r2SCAN meta-GGA predicts that Cs2AgMgF6 in P4/mmm has an electron density-of-states effective mass of 4.8 m0, a 300 K effective density of conduction-band states NC of 2.6e+20 cm⁻³, a mh of 2.7 m0, an effective hole mass for density of states calculations of 3.7 m0, a 300 K effective density of valence-band states NV of 1.8e+20 cm⁻³ and an energy offset ΔE to the next same-spin valence band of 0.64 eV.
r2SCAN meta-GGA predicts that RaTiTeO6 in P-31c has an electron density-of-states effective mass of 2.1 m0, a 300 K effective density of conduction-band states NC of 7.9e+19 cm⁻³, a spacing of the two lowest CBs of 0.00 eV, a mh of 1.8 m0, an effective hole mass for density of states calculations of 1.7 m0 and a 300 K effective density of valence-band states NV of 5.8e+19 cm⁻³.
r2SCAN+rVV10 predicts that dioxygen monofluoride in Cm has an electron density-of-states effective mass of 6.5 m0, a 300 K effective density of conduction-band states NC of 4.2e+20 cm⁻³, a CB1–CB2 separation within the CBM spin channel of 0.39 eV, a mh of 11 m0, an effective hole mass for density of states calculations of 20 m0 and a 300 K effective density of valence-band states NV of 2.2e+21 cm⁻³.
r2SCAN+rVV10 gives RaPa2S6 in P-31m an electron density-of-states effective mass of 5.6 m0, a 300 K effective density of conduction-band states NC of 3.3e+20 cm⁻³, a spacing of the two lowest CBs of 0.00 eV, a mh of 0.82 m0, an effective hole mass for density of states calculations of 0.80 m0 and a 300 K effective density of valence-band states NV of 1.8e+19 cm⁻³.
r2SCAN+rVV10 gives SbS8Cl3 in P-1 an electron density-of-states effective mass of 4.1 m0, a 300 K effective density of conduction-band states NC of 2.1e+20 cm⁻³, a spacing of the two lowest CBs of 0.03 eV, a mh of 2.4 m0, an effective hole mass for density of states calculations of 5.6 m0 and a 300 K effective density of valence-band states NV of 3.3e+20 cm⁻³.
r2SCAN meta-GGA gives AgC4PN4F2 in Pbcm an electron density-of-states effective mass of 12 m0, a 300 K effective density of conduction-band states NC of 1.1e+21 cm⁻³, a spacing of the two lowest CBs of 0.00 eV, a mh of 38 m0, an effective hole mass for density of states calculations of 18 m0 and a 300 K effective density of valence-band states NV of 2e+21 cm⁻³.
r2SCAN+rVV10 predicts that C23H27BrO4 in P1 has an electron density-of-states effective mass of 11 m0, a 300 K effective density of conduction-band states NC of 8.6e+20 cm⁻³, a spacing of the two lowest CBs of 0.74 eV, a mh of 11 m0, an effective hole mass for density of states calculations of 8.3 m0 and a 300 K effective density of valence-band states NV of 6e+20 cm⁻³.
r2SCAN+U gives MoSiP3O11 in R-3c an electron density-of-states effective mass of 18 m0, a 300 K effective density of conduction-band states NC of 1.9e+21 cm⁻³, a CB1–CB2 separation within the CBM spin channel of 0.00 eV, an effective hole mass for density of states calculations of 25 m0, a 300 K effective density of valence-band states NV of 3.2e+21 cm⁻³ and an energy offset ΔE to the next same-spin valence band of 0.00 eV.
r2SCAN+rVV10 gives Mg2TeSe in Cm an electron density-of-states effective mass of 0.21 m0, a 300 K effective density of conduction-band states NC of 2.5e+18 cm⁻³, a spacing of the two lowest CBs of 0.86 eV, a mh of 0.80 m0, an effective hole mass for density of states calculations of 2.7 m0 and a 300 K effective density of valence-band states NV of 1.1e+20 cm⁻³.
r2SCAN+rVV10 predicts that Rb3Y3TiSe8 in R-3m has an electron density-of-states effective mass of 2.2 m0, a 300 K effective density of conduction-band states NC of 8.3e+19 cm⁻³, a spacing of the two lowest CBs of 0.05 eV, a mh of 0.68 m0, an effective hole mass for density of states calculations of 1.6 m0 and a 300 K effective density of valence-band states NV of 5.2e+19 cm⁻³.
r2SCAN+rVV10 predicts that Ba3TeS2 in P-3m1 has an electron density-of-states effective mass of 1.1 m0, a 300 K effective density of conduction-band states NC of 2.7e+19 cm⁻³, a spacing of the two lowest CBs of 1.35 eV, a mh of 1.3 m0, an effective hole mass for density of states calculations of 2.1 m0 and a 300 K effective density of valence-band states NV of 7.7e+19 cm⁻³.
r2SCAN meta-GGA predicts that KRuInH6 in P312 has an electron density-of-states effective mass of 1.3 m0, a 300 K effective density of conduction-band states NC of 3.6e+19 cm⁻³, a spacing of the two lowest CBs of 1.61 eV, a mh of 10 m0, an effective hole mass for density of states calculations of 14 m0 and a 300 K effective density of valence-band states NV of 1.3e+21 cm⁻³.
r2SCAN meta-GGA predicts that YGaNpO6 in P-31c has an electron density-of-states effective mass of 9.0 m0, a 300 K effective density of conduction-band states NC of 6.8e+20 cm⁻³, a CB1–CB2 separation within the CBM spin channel of 0.00 eV, an energy separation to the opposite-spin conduction band minimum of 0.14 eV, an effective hole mass for density of states calculations of 28 m0 and a 300 K effective density of valence-band states NV of 3.8e+21 cm⁻³.
r2SCAN meta-GGA gives YRhF6 in R-3 an electron density-of-states effective mass of 10 m0, a 300 K effective density of conduction-band states NC of 8.1e+20 cm⁻³, a spacing of the two lowest CBs of 0.00 eV, a mh of 18 m0, an effective hole mass for density of states calculations of 36 m0 and a 300 K effective density of valence-band states NV of 5.5e+21 cm⁻³.
r2SCAN+U gives KVPO4·H2O in Pmn21 an electron density-of-states effective mass of 0.49 m0, a 300 K effective density of conduction-band states NC of 8.6e+18 cm⁻³, a CB1–CB2 separation within the CBM spin channel of 1.09 eV, a mh of 15 m0, an effective hole mass for density of states calculations of 12 m0 and a 300 K effective density of valence-band states NV of 9.9e+20 cm⁻³.
r2SCAN meta-GGA predicts that ErCdNpO6 in P42nm has an electron density-of-states effective mass of 40 m0, a 300 K effective density of conduction-band states NC of 6.4e+21 cm⁻³, a spacing of the two lowest CBs of 0.00 eV, a mh of 4.1 m0, an effective hole mass for density of states calculations of 7.0 m0 and a 300 K effective density of valence-band states NV of 4.6e+20 cm⁻³.
r2SCAN meta-GGA gives PtSnS in P213 an electron density-of-states effective mass of 4.3 m0, a 300 K effective density of conduction-band states NC of 2.2e+20 cm⁻³, a spacing of the two lowest CBs of 0.07 eV, a mh of 0.39 m0, an effective hole mass for density of states calculations of 2.2 m0 and a 300 K effective density of valence-band states NV of 8.2e+19 cm⁻³.
r2SCAN meta-GGA predicts that HfZr2Pd4Sb4 in I-42m has an electron density-of-states effective mass of 0.41 m0, a 300 K effective density of conduction-band states NC of 6.5e+18 cm⁻³, a spacing of the two lowest CBs of 0.07 eV, a mh of 0.60 m0, an effective hole mass for density of states calculations of 1.4 m0 and a 300 K effective density of valence-band states NV of 4.4e+19 cm⁻³.
r2SCAN+U+rVV10 predicts that CrCl3·6H2O in R-3c has an electron density-of-states effective mass of 10 m0, a 300 K effective density of conduction-band states NC of 8.5e+20 cm⁻³, a CB1–CB2 separation within the CBM spin channel of 0.00 eV, an energy separation to the opposite-spin conduction band minimum of 0.56 eV, a mh of 5.3 m0 and an effective hole mass for density of states calculations of 8.3 m0.
r2SCAN+rVV10 gives Pb4I3Br5 in P3m1 an electron density-of-states effective mass of 0.70 m0, a 300 K effective density of conduction-band states NC of 1.5e+19 cm⁻³, a spacing of the two lowest CBs of 0.29 eV, a mh of 4.8 m0, an effective hole mass for density of states calculations of 2.9 m0 and a 300 K effective density of valence-band states NV of 1.3e+20 cm⁻³.
r2SCAN+rVV10 predicts that KPbMgCl6 in P-31c has an electron density-of-states effective mass of 11 m0, a 300 K effective density of conduction-band states NC of 8.6e+20 cm⁻³, a CB1–CB2 separation within the CBM spin channel of 0.00 eV, a mh of 22 m0, an effective hole mass for density of states calculations of 14 m0 and a 300 K effective density of valence-band states NV of 1.3e+21 cm⁻³.
r2SCAN+rVV10 gives Cs2PdH2 in Pnnm an electron density-of-states effective mass of 1.5 m0, a 300 K effective density of conduction-band states NC of 4.7e+19 cm⁻³, a spacing of the two lowest CBs of 0.22 eV, a mh of 3.8 m0, an effective hole mass for density of states calculations of 5.9 m0 and a 300 K effective density of valence-band states NV of 3.6e+20 cm⁻³.
r2SCAN meta-GGA gives NaTiGe(PO4)3 in R-3 an electron density-of-states effective mass of 25 m0, a 300 K effective density of conduction-band states NC of 3.2e+21 cm⁻³, a spacing of the two lowest CBs of 0.00 eV, a mh of 19 m0, an effective hole mass for density of states calculations of 21 m0 and a 300 K effective density of valence-band states NV of 2.4e+21 cm⁻³.
r2SCAN+rVV10 predicts that In3ICl2 in I4/mmm has an electron density-of-states effective mass of 0.90 m0, a 300 K effective density of conduction-band states NC of 2.1e+19 cm⁻³, a spacing of the two lowest CBs of 0.40 eV, a mh of 0.24 m0, an effective hole mass for density of states calculations of 0.82 m0 and a 300 K effective density of valence-band states NV of 1.9e+19 cm⁻³.
r2SCAN+rVV10 gives Na2NbBr6 in R-3 an electron density-of-states effective mass of 3.7 m0, a 300 K effective density of conduction-band states NC of 1.8e+20 cm⁻³, a CB1–CB2 separation within the CBM spin channel of 0.00 eV, an energy separation to the opposite-spin conduction band minimum of 0.50 eV, a mh of 4.1 m0 and an effective hole mass for density of states calculations of 6.0 m0.
r2SCAN meta-GGA predicts that BaCaSn2O6 in Pmn21 has an electron density-of-states effective mass of 0.34 m0, a 300 K effective density of conduction-band states NC of 5e+18 cm⁻³, a spacing of the two lowest CBs of 2.74 eV, a mh of 3.7 m0, an effective hole mass for density of states calculations of 8.3 m0 and a 300 K effective density of valence-band states NV of 6e+20 cm⁻³.
r2SCAN meta-GGA gives Na3CeSc2S6 in C2/m an electron density-of-states effective mass of 1.0 m0, a 300 K effective density of conduction-band states NC of 2.7e+19 cm⁻³, a CB1–CB2 separation within the CBM spin channel of 0.20 eV, an energy separation to the opposite-spin conduction band minimum of 0.05 eV, an effective hole mass for density of states calculations of 22 m0 and a 300 K effective density of valence-band states NV of 2.6e+21 cm⁻³.
r2SCAN+U gives CsMnCr2O8 in P-1 an electron density-of-states effective mass of 15 m0, a 300 K effective density of conduction-band states NC of 1.5e+21 cm⁻³, a CB1–CB2 separation within the CBM spin channel of 0.69 eV, a mh of 13 m0, an effective hole mass for density of states calculations of 8.8 m0 and a 300 K effective density of valence-band states NV of 6.5e+20 cm⁻³.
r2SCAN+rVV10 gives C4H3ClO4 in P21/c an electron density-of-states effective mass of 9.0 m0, a 300 K effective density of conduction-band states NC of 6.7e+20 cm⁻³, a spacing of the two lowest CBs of 0.00 eV, a mh of 9.4 m0, an effective hole mass for density of states calculations of 10 m0 and a 300 K effective density of valence-band states NV of 7.9e+20 cm⁻³.
r2SCAN+U gives RbCrMo2O8 in P-3m1 an electron density-of-states effective mass of 3.3 m0, a 300 K effective density of conduction-band states NC of 1.5e+20 cm⁻³, a CB1–CB2 separation within the CBM spin channel of 0.01 eV, a mh of 4.9 m0, an effective hole mass for density of states calculations of 10 m0 and a 300 K effective density of valence-band states NV of 8e+20 cm⁻³.
r2SCAN+rVV10 predicts that Cs2TlInCl4 in P2/m has an electron density-of-states effective mass of 0.51 m0, a 300 K effective density of conduction-band states NC of 9.2e+18 cm⁻³, a spacing of the two lowest CBs of 0.55 eV, a mh of 2.9 m0, an effective hole mass for density of states calculations of 3.2 m0 and a 300 K effective density of valence-band states NV of 1.5e+20 cm⁻³.
r2SCAN+rVV10 predicts that RbK3S2 in P-4m2 has an electron density-of-states effective mass of 0.37 m0, a 300 K effective density of conduction-band states NC of 5.6e+18 cm⁻³, a spacing of the two lowest CBs of 0.85 eV, a mh of 6.5 m0, an effective hole mass for density of states calculations of 6.0 m0 and a 300 K effective density of valence-band states NV of 3.7e+20 cm⁻³.